r²SCAN on HSE06 geometries gives a fluorine atom occupying an oxygen lattice site adjacent to hydrogen in an interstitial position in baddeleyite (zirconium(IV) oxide) (charge +1, spin 1/2, on the O site with 3 Zr at a mean 2.09 Å, about C1 symmetry, nucleus: Zr with 6 O at 2.11 to 2.21 Å and 1 F at 2.23 Å, with the most spin) (remark: hardly checked against measurements for such a metal; this charge is never the stable one; the orbital term is left out, and may be large; the isotropic part lacks core polarization; in a test radical the isotropic part was over 25% off the all-electron value) an axial ⁹¹Zr hyperfine coupling b (A∥ = a + 2b) of -11.1 MHz.